Calculated properties

At the r2SCAN+rVV10 level, Ag3IrBr8 in R-3m shows a mean interband ε″ (800–2500 nm) of 2.6.
At the r2SCAN+rVV10 level, Y2PtSb in Amm2 shows a mean interband ε″ (800–2500 nm) of 14.
According to r2SCAN, NiCu2Au in Pmmm has a mean interband ε″ (800–2500 nm) of 36.
According to r2SCAN, La2Ni4InAs3 in P-4m2 has a mean interband ε″ (800–2500 nm) of 24.
At the r2SCAN level, Zr2CuAg in P4mm shows a mean interband ε″ (800–2500 nm) of 18.
At the r2SCAN level, AgAu6 in P4/mmm shows a mean interband ε″ (800–2500 nm) of 50.
At the r2SCAN level, PdTi3S6 in P-31c shows a mean interband ε″ (800–2500 nm) of 21.
At the r2SCAN level, TiTaCrRu in P4mm shows a mean interband ε″ (800–2500 nm) of 23.
According to r2SCAN, Hf4SnPN2 in P-6m2 has a mean interband ε″ (800–2500 nm) of 33.
According to r2SCAN, V5Ru6Pt in Immm has a mean interband ε″ (800–2500 nm) of 56.
At the r2SCAN level, Y2FeIr4B4 in Fmmm shows a mean interband ε″ (800–2500 nm) of 21.
At the r2SCAN level, Sc2PtSe in Cmcm shows a mean interband ε″ (800–2500 nm) of 12.
At the r2SCAN level, Hf6CoBi2 in P-62m shows a mean interband ε″ (800–2500 nm) of 30.
According to r2SCAN, Y3PdAl5 in P-62m has a mean interband ε″ (800–2500 nm) of 26.
According to r2SCAN, Ba2Pd6GeB in R-3m has a mean interband ε″ (800–2500 nm) of 30.
According to r2SCAN, Sr2ScPt3As4 in P-4m2 has a mean interband ε″ (800–2500 nm) of 21.
At the r2SCAN level, BaZn3 in P63/mmc shows a mean interband ε″ (800–2500 nm) of 26.
According to r2SCAN, Ti2BiS in R3m has a mean interband ε″ (800–2500 nm) of 34.
According to r2SCAN, Mg5Au6Zn in Immm has a mean interband ε″ (800–2500 nm) of 27.
According to r2SCAN, BaRu2Ge2 in I4/mmm has a mean interband ε″ (800–2500 nm) of 19.
According to r2SCAN, Sc3Pt2Ga9 in Immm has a mean interband ε″ (800–2500 nm) of 29.
According to r2SCAN, La3Ni2Ge4 in C2/m has a mean interband ε″ (800–2500 nm) of 28.
At the r2SCAN level, Nb2RhGa3 in P63/mmc shows a mean interband ε″ (800–2500 nm) of 40.
At the r2SCAN level, La2Ir2Cu in C2/c shows a mean interband ε″ (800–2500 nm) of 31.